First-principles data

PBEsol on HSE06 geometries predicts that Ca on Ga's site next to Fe on Ga's site in beta-Ga2O3 in C2/m (charge +1, spin 3/2, on the Ga site with 6 O at a mean 2.00 Å and the Ga site with 6 O at a mean 2.00 Å, about C1 symmetry) (remark: the ground state is unsure) has a net spin on all the Ca atoms of 0.01 electrons, a net spin on all the Fe atoms of 2.18 electrons, a net spin on all the Ga atoms of 0.03 electrons and a net spin on all the O atoms of 0.78 electrons.